An O atom (neighbours Ga at 1.91 Å (which has 5 O), Zn at 1.99 Å (4 O), In at 2.01 Å (5 O)) in non-crystalline InGaZnO4 (defect-free, quenched sample 2, 1 eV broadening, energy scale calibrated to ZnO's measured peak) was studied in r2SCAN with a full core hole (remark: not checked against measurements; a learned potential made the glass), where its O K-edge XANES peak height (absolute cross section, peak 1 of 3) equals 1.05 Mb, its O K-edge absorption cross section at the 2nd of 3 peaks equals 0.44 Mb and its σ_peak (O K-edge XAS, peak 3 of 3) equals 0.44 Mb.
An O atom (neighbours Ga at 1.84 Å (which has 4 O), Ga at 1.85 Å (4 O), Zn at 1.97 Å (4 O)) in amorphous In-Ga-Zn oxide (In:Ga:Zn = 1:3:2) (defect-free, quenched sample 2, 1 eV broadening, energy scale calibrated to ZnO's measured peak) was studied in r2SCAN with a full core hole (remark: not checked against measurements; a learned potential made the glass), where its O K-edge XANES peak height (absolute cross section, peak 1 of 2) equals 1.42 Mb and its O K-edge absorption cross section at the 2nd of 2 peaks equals 0.88 Mb.
An O atom (neighbours Zn at 1.99 Å (which has 4 O), In at 2.17 Å (5 O), In at 2.28 Å (6 O), In at 2.38 Å (6 O); 2.6 Å from the defect) at an O vacancy (charge +2; the missing O was bonded to 3 In; nearest metals In at 2.4 Å, In at 2.6 Å, In at 2.9 Å, In at 2.9 Å and Zn at 3.2 Å) in amorphous InGaZnO_x (In/Ga/Zn molar ratio 10/1/1) (1 eV broadening, energy scale calibrated to ZnO's measured peak) was studied in LAK with a full core hole on r2SCAN geometries (remark: not checked against measurements; a learned potential made the glass), where its O K-edge XANES peak height (absolute cross section, peak 1 of 2) equals 1.06 Mb and its O K-edge absorption cross section at the 2nd of 2 peaks equals 0.68 Mb.
An O atom (of a hydroxyl; neighbours Ga at 1.86 Å (which has 5 O), Ga at 1.95 Å (5 O); H at 0.970 Å; 0.97 Å from the defect) at interstitial H (charge +1; as a hydroxyl; nearest metals Ga at 2.3 Å, Ga at 2.3 Å, Ga at 2.8 Å, Ga at 2.8 Å and Ga at 3.2 Å) in non-crystalline Ga2O3 (1 eV broadening, energy scale calibrated to ZnO's measured peak) was studied in LAK with a full core hole on r2SCAN geometries (remark: not checked against measurements; a learned potential made the glass), where its O K-edge XANES peak height (absolute cross section, peak 1 of 2) equals 1.51 Mb and its O K-edge absorption cross section at the 2nd of 2 peaks equals 1.19 Mb.
An O atom (of a hydroxyl; neighbours Zn at 2.03 Å (which has 5 O), Zn at 2.10 Å (4 O), In at 2.23 Å (5 O); H at 0.976 Å; 0.98 Å from the defect) at interstitial H (charge +1; as a hydroxyl; nearest metals Zn at 2.5 Å, Zn at 2.6 Å, In at 2.8 Å, Zn at 2.9 Å and Zn at 3.0 Å) in amorphous In-Ga-Zn oxide (In:Ga:Zn = 2:1:2) (1 eV broadening, energy scale calibrated to ZnO's measured peak) was studied in r2SCAN with a full core hole (remark: not checked against measurements; a learned potential made the glass), where its O K-edge XANES peak height (absolute cross section, peak 1 of 3) equals 1.32 Mb, its O K-edge absorption cross section at the 2nd of 3 peaks equals 1.16 Mb and its σ_peak (O K-edge XAS, peak 3 of 3) equals 0.38 Mb.
An O atom (neighbours Ga at 1.84 Å (which has 4 O), Zn at 1.95 Å (5 O), Zn at 2.04 Å (4 O), In at 2.15 Å (6 O)) in amorphous InGaZnO_x (In/Ga/Zn molar ratio 3/1/2) (defect-free, quenched sample 2, rearranged to a lower form, 1 eV broadening, energy scale calibrated to ZnO's measured peak) was studied in r2SCAN with a full core hole (remark: not checked against measurements; a learned potential made the glass), where its O K-edge XANES peak height (absolute cross section, peak 1 of 3) equals 1.23 Mb, its O K-edge absorption cross section at the 2nd of 3 peaks equals 0.77 Mb and its σ_peak (O K-edge XAS, peak 3 of 3) equals 0.49 Mb.
An O atom (neighbours Zn at 1.90 Å (which has 5 O), Zn at 1.91 Å (4 O), Zn at 1.97 Å (4 O), Zn at 2.02 Å (4 O)) in amorphous InGaZnO_x (In/Ga/Zn molar ratio 1/3/6) (defect-free, quenched sample 4, rearranged to a lower form, 1 eV broadening, energy scale calibrated to ZnO's measured peak) was studied in r2SCAN with half a core hole (remark: not checked against measurements; a learned potential made the glass), where its O K-edge XANES peak height (absolute cross section, peak 1 of 3) equals 0.87 Mb, its O K-edge absorption cross section at the 2nd of 3 peaks equals 1.34 Mb and its σ_peak (O K-edge XAS, peak 3 of 3) equals 0.57 Mb.
An O atom (neighbours In at 2.06 Å (which has 5 O), In at 2.09 Å (5 O), In at 2.11 Å (5 O)) in amorphous In-Ga-Zn oxide (In:Ga:Zn = 4:1:1) (defect-free, quenched sample 1, 1 eV broadening, energy scale calibrated to ZnO's measured peak) was studied in LAK with a full core hole on r2SCAN geometries (remark: not checked against measurements; a learned potential made the glass), where its O K-edge XANES peak height (absolute cross section, peak 1 of 2) equals 0.76 Mb and its O K-edge absorption cross section at the 2nd of 2 peaks equals 0.70 Mb.
Within r2SCAN with half a core hole, an O atom (neighbours Zn at 1.93 Å (which has 4 O), In at 2.05 Å (5 O), In at 2.17 Å (5 O)) in amorphous InGaZnO_x (In/Ga/Zn molar ratio 1/1/2) (defect-free, quenched sample 2, 1 eV broadening, energy scale calibrated to ZnO's measured peak) (remark: not checked against measurements; a learned potential made the glass) is found to have an O K-edge XANES peak height (absolute cross section, peak 1 of 3) of 1.01 Mb, an O K-edge absorption cross section at the 2nd of 3 peaks of 0.97 Mb and a σ_peak (O K-edge XAS, peak 3 of 3) of 0.49 Mb.
An O atom (neighbours Zn at 1.99 Å (which has 3 O), Zn at 2.02 Å (4 O), In at 2.13 Å (6 O), In at 2.30 Å (6 O)) in non-crystalline In-Zn oxide of metal composition In:Zn = 1:3 (defect-free, quenched sample 4, 1 eV broadening, energy scale calibrated to ZnO's measured peak) was studied in r2SCAN with a full core hole (remark: not checked against measurements; a learned potential made the glass), where its O K-edge XANES peak height (absolute cross section, peak 1 of 2) equals 1.21 Mb and its O K-edge absorption cross section at the 2nd of 2 peaks equals 0.79 Mb.
An O atom (of a hydroxyl; neighbours Zn at 2.11 Å (which has 4 O), In at 2.26 Å (6 O), In at 2.28 Å (5 O); H at 0.977 Å; 0.98 Å from the defect) at interstitial H (charge +1; as a hydroxyl; nearest metals In at 2.6 Å, In at 2.7 Å, Zn at 2.9 Å, In at 2.9 Å and In at 3.1 Å) in amorphous InGaZnO_x (In/Ga/Zn molar ratio 3/1/1) (1 eV broadening, energy scale calibrated to ZnO's measured peak) was studied in r2SCAN with half a core hole (remark: not checked against measurements; a learned potential made the glass), where its O K-edge XANES peak height (absolute cross section, peak 1 of 2) equals 1.13 Mb and its O K-edge absorption cross section at the 2nd of 2 peaks equals 1.25 Mb.
Within r2SCAN with a full core hole, an O atom (neighbours Zn at 2.08 Å (which has 4 O), In at 2.14 Å (5 O), In at 2.15 Å (5 O), In at 2.28 Å (6 O); 2.69 Å from the defect) at an O vacancy (charge 0; the missing O was bonded to 2 In and 2 Zn; nearest metals In at 1.4 Å, Zn at 1.8 Å, Zn at 2.6 Å, In at 2.6 Å and Zn at 3.1 Å) in amorphous In-Ga-Zn oxide (In:Ga:Zn = 5:1:3) (1 eV broadening, energy scale calibrated to ZnO's measured peak) (remark: not checked against measurements; a learned potential made the glass) is found to have an O K-edge XANES peak height (absolute cross section, peak 1 of 3) of 0.81 Mb, an O K-edge absorption cross section at the 2nd of 3 peaks of 0.91 Mb and a σ_peak (O K-edge XAS, peak 3 of 3) of 0.62 Mb.
An O atom (neighbours In at 2.08 Å (which has 5 O), In at 2.11 Å (6 O), In at 2.14 Å (5 O)) in amorphous InGaZnO_x (In/Ga/Zn molar ratio 2/1/1) (defect-free, quenched sample 1, 1 eV broadening, energy scale calibrated to ZnO's measured peak) was studied in r2SCAN with half a core hole (remark: not checked against measurements; a learned potential made the glass), where its O K-edge XANES peak height (absolute cross section, peak 1 of 2) equals 1.22 Mb and its O K-edge absorption cross section at the 2nd of 2 peaks equals 0.66 Mb.
An O atom (of a hydroxyl; neighbours Zn at 2.02 Å (which has 4 O), Zn at 2.05 Å (4 O), In at 2.30 Å (6 O); H at 0.993 Å; 0.99 Å from the defect) at interstitial H (charge +1; as a hydroxyl; nearest metals Zn at 2.3 Å, Zn at 2.4 Å, In at 2.7 Å, In at 2.8 Å and Ga at 2.9 Å) in amorphous In-Ga-Zn oxide (In:Ga:Zn = 4:2:3) (1 eV broadening, energy scale calibrated to ZnO's measured peak) was studied in r2SCAN with half a core hole (remark: not checked against measurements; a learned potential made the glass; the structure isn't a minimum in HSE06; includes a lasting rearrangement of the glass), where its O K-edge XANES peak height (absolute cross section, peak 1 of 3) equals 0.99 Mb, its O K-edge absorption cross section at the 2nd of 3 peaks equals 1.07 Mb and its σ_peak (O K-edge XAS, peak 3 of 3) equals 1.29 Mb.
Within r2SCAN with a full core hole, an O atom (of a hydroxyl; neighbours Ga at 1.94 Å (which has 5 O), Zn at 2.03 Å (4 O); H at 0.968 Å; 0.97 Å from the defect) at interstitial H (charge +1; as a hydroxyl; nearest metals Ga at 2.5 Å, Zn at 2.5 Å, Zn at 2.6 Å, Zn at 2.7 Å and In at 2.8 Å) in amorphous InGaZnO_x (In/Ga/Zn molar ratio 1/1/4) (1 eV broadening, energy scale calibrated to ZnO's measured peak) (remark: not checked against measurements; a learned potential made the glass) is found to have an O K-edge XANES peak height (absolute cross section, peak 1 of 4) of 1.02 Mb, an O K-edge absorption cross section at the 2nd of 4 peaks of 1.20 Mb, a σ_peak (O K-edge XAS, peak 3 of 4) of 0.70 Mb and an O K-edge absorption cross section at the 4th of 4 peaks of 0.60 Mb.
An O atom (neighbours Ga at 1.84 Å (which has 4 O), Ga at 1.89 Å (4 O), In at 2.17 Å (5 O); 2.66 Å from the defect) at an O vacancy (charge 0; the missing O was bonded to 3 Ga; nearest metals Ga at 1.6 Å, Ga at 1.6 Å, Ga at 2.4 Å, Ga at 3.2 Å and Zn at 3.4 Å) in amorphous InGaZnO_x (In/Ga/Zn molar ratio 1/2/1) (1 eV broadening, energy scale calibrated to ZnO's measured peak) was studied in LAK with a full core hole on r2SCAN geometries (remark: not checked against measurements; a learned potential made the glass), where its O K-edge XANES peak height (absolute cross section, peak 1 of 5) equals 0.98 Mb, its O K-edge absorption cross section at the 2nd of 5 peaks equals 0.80 Mb, its σ_peak (O K-edge XAS, peak 3 of 5) equals 0.88 Mb, its O K-edge absorption cross section at the 4th of 5 peaks equals 0.71 Mb and its O K-edge absorption cross section at the 5th of 5 peaks equals 0.38 Mb.